Simulation summary

HSE06 (partly with r2SCAN force constants) + T-matrix and Boltzmann transport predicts that nitrogen in an interstitial position (Nᵢ) in 3C-CSi (uncharged, spin moment 1 μB per defect, 1e20 defects per cm³) (remark: the same calculation in r2SCAN missed its lab check; leaves out scattering by the defect's spin or reorientation; from a small supercell, whose images affect the defect strongly) has an average defect scattering rate of 2 THz phonons from the force-constant difference alone of 0.34 ns⁻¹, an average defect scattering rate of 3 THz phonons from the force-constant difference alone of 2.2 ns⁻¹, an average defect scattering rate of 4 THz phonons from the force-constant difference alone of 11 ns⁻¹, an average defect scattering rate of 6 THz phonons from the force-constant difference alone of 190 ns⁻¹, an average defect scattering rate of 8 THz phonons from the force-constant difference alone of 110 ns⁻¹ and an average defect scattering rate of 12 THz phonons from the force-constant difference alone of 70 ns⁻¹.